Simulation summary

- monoclinic Cu2FeSc8 in C2/m, neutral Fe-on-Cu antisite, relative to the pure elements, supercell of 33 atoms: vdW-DF2 (remark: doubtful: it includes the strain energy of another functional's geometry) defect formation energy 0.18 eV
- triclinic Pb7S5Se2 in P-1: SevenNet-l3i5 (machine-learned potential) formation enthalpy -0.55 eV atom⁻¹
- hexagonal CuNi3Y2 in P63/mmc: DFT-PBEsol bulk modulus 124 GPa
- cubic In6Zr in Fm-3m: MS-B86bl electronic DOS in a window of about ±0.4 eV centered on the Fermi energy 0.532 states/eV per atom
- orthorhombic Hf2NiPdTi2 in Pmn21: AM05 electronic DOS in a window of about ±0.4 eV centered on the Fermi energy 1.086 states/eV per atom
- monoclinic Cr5KS8 in C2/m, neutral S-site vacancy (site 2 of 4), relative to the pure elements, supercell of 28 atoms: DFT (r2SCAN) (remark: not the ground state) defect formation energy 3.71 eV
- monoclinic Ag2Au6Zn3 in C2/m: HISS electronic DOS in a window of about ±0.4 eV centered on the Fermi energy 0.212 states/eV per atom
- WRh3 in Pmmn, (100) surface, 10.8 Å film: hybrid DFT (HSE06) work function Φ 5.10 eV
- Rh8Ni in I4/mmm: DFT-PBEsol average volume per atom 13.2 Å3/atom
- orthorhombic Ag2O4Se in Fddd: HISS calculated minimum direct energy gap 3.478 eV
- monoclinic PtSe8Sn2Ta in Pm: rVV10 electronic DOS in a window of about ±0.4 eV centered on the Fermi energy 0.296 states/eV per atom
- MgAl2O4 in I41/amd, Mn substituting for Mg, 1 in 4: DFT (r2SCAN) net spin magnetic moment per cell 5 Bohr magnetons, highest spin moment of any atom 4.443 Bohr magnetons
- triclinic AsIn2S6SbSe2 in P1: SCAN0 (remark: doubtful: it includes the strain energy of another functional's geometry) InAsS3Se–InSbS3Se mixing energy (P1 endmembers as reference) 1.725 meV per atom
- triclinic Hf4SSe9Ta in P1, neutral Se-site vacancy (site 2 of 9), relative to the pure elements, supercell of 30 atoms: DFT (r2SCAN) (remark: doubtful: it includes the strain energy of another functional's geometry) defect formation energy 3.46 eV
- monoclinic Co6Fe5In in C2/m: DFT (r2SCAN) total magnetic moment per atom 2.08 μB per atom
- monoclinic Ca2N2S in C2/c: DFT-PBEsol formation enthalpy -1.22 eV atom⁻¹